Calculated properties

According to transition-state theory on RPBE//r2SCAN+rVV10, the reaction H2O(g) → OH* + H* (dissociative adsorption) at the two atoms of one dimer (bare Si and bare Si) on clean (001) surface of silicon with 2×1 periodicity (2.36 nm² slab cell) (remark: r2SCAN+rVV10 missed its lab check on barriers) has a log10 k (s⁻¹) for barrier crossing from the adsorbed state, 1000 °C of 11.6.

According to transition-state theory on RPBE//r2SCAN+rVV10, the reaction O-Hf(NEt2)3* → O-HfH(NEt2)2* + EtN=CHMe (β-hydride elimination; following O-H* + Hf(NEt2)4 → O-Hf(NEt2)3* + HNEt2; the grafted Hf is bonded to one O and one OH of the surface) on α-cristobalite SiO2(101) with 4.9 single Si-OH groups per nm² (1.63 nm² slab cell) (remark: not checked against measurements; the products lie above the transition state) has a common logarithm of the reaction rate constant over the barrier (s⁻¹) at T = 100 °C of -7.6, a common logarithm of the reaction rate constant over the barrier (s⁻¹) at T = 200 °C of -3.3, a common logarithm of the reaction rate constant over the barrier (s⁻¹) at T = 300 °C of -0.5 and a common logarithm of the reaction rate constant over the barrier (s⁻¹) at T = 400 °C of 1.4.